Calculated properties

When Mg1 Se2 Zn1 [P6<sub>3</sub>mc] (+1.2% biaxial strain in the (0001) plane) is calculated with LDA, the strain-induced change in total energy is 2.046 meV/atom and the mean in-plane normal stress in the tension-positive convention is 1.218 GPa.

When Au5Ag2 [R-3m] (-0.75% biaxial strain in the (0001) plane) is calculated with PET-OMAD-S (machine-learned potential), the strain-induced change in total energy is 1.060 meV/atom and the mean in-plane normal stress in the tension-positive convention is -1.395 GPa.